rVV10 run on C4H16B5NO11 (space group No. 1) (remark: doubtful: the cell isn't fully relaxed) finished: orientationally averaged effective hole mass (harmonic average) = 8.052 m0
PBEsol+DMFT run on C2CuN2Se2 (space group No. 14), on the lattice of C2HgN2Se2 finished: largest local d moment surviving at long times in the paramagnet = 0.045 Bohr magnetons, largest instantaneous d-shell moment m_inst = 0.367 Bohr magnetons, quasiparticle mass enhancement = 1.008